Simulation summary

Crystal & Symmetry & System & Method & Remark & Result \\
\hline
anti-CdCl2-type Cs2O & R-3m & Sr on Cs's site & HSE06 & - & transition level above valence band (+1/0) 1.78 eV; transition level below conduction band (+1/0) 0.48 eV \\
alpha-quartz GeO$_2$ & - & Y atom occupying a Ge lattice site adjacent to a F atom occupying an O lattice site (Y$_{\mathrm{Ge}}$–F$_{\mathrm{O}}$) & r2SCAN & - & transition level above valence band (+1/0) 0.44 eV; transition level above valence band (0/-2) 4.15 eV \\
ferroelectric NbLiO$_3$ & - & La atom occupying a Li lattice site (La$_{\mathrm{Li}}$) & r²SCAN with HSE06 band edges & further charges may be stable & transition level above valence band (+3/+2) 0.74 eV; transition level below conduction band (+3/+2) 4.29 eV \\
Zn4TeSe3 & R3m & N on Te's site & r²SCAN+rVV10 with HSE06 band edges & - & transition level above valence band (0/-1) 0.08 eV; transition level below conduction band (0/-1) 1.44 eV \\
cesium bismuth fluoride (CsBiF$_6$) & R$\bar{3}$, No. 148 & F vacancy (V$_{\mathrm{F}}$) & DD-RSH-CAM & - & transition level above valence band (+1/0) 5.35 eV; transition level below conduction band (+1/0) 3.72 eV; transition level above valence band (0/-1) 6.77 eV; transition level below conduction band (0/-1) 2.30 eV \\
cubic La$_2$O$_3$ & Ia$\bar{3}$, No. 206 & O vacancy (V$_{\mathrm{O}}$) & DD-RSH-CAM & - & transition level above valence band (+2/+1) 3.93 eV; transition level below conduction band (+2/+1) 2.29 eV; transition level above valence band (+1/0) 5.06 eV; transition level below conduction band (+1/0) 1.15 eV; transition level above valence band (0/-1) 5.46 eV; transition level below conduction band (0/-1) 0.76 eV \\
zircon-type HfSiO$_4$ & - & N atom occupying an O lattice site (N$_{\mathrm{O}}$) & r2SCAN & - & transition level above valence band (+2/+1) 0.16 eV; transition level above valence band (+1/0) 0.56 eV; transition level above valence band (0/-1) 1.80 eV \\
cubic Sc$_2$O$_3$ & Ia$\bar{3}$, No. 206 & Ta in an interstitial position (Ta$_{\mathrm{i}}$) & r²SCAN with HSE06 band edges & - & transition level above valence band (+5/+4) 2.54 eV; transition level below conduction band (+5/+4) 3.16 eV; transition level above valence band (+4/+3) 3.19 eV; transition level below conduction band (+4/+3) 2.50 eV; transition level above valence band (+3/+2) 3.36 eV; transition level below conduction band (+3/+2) 2.34 eV \\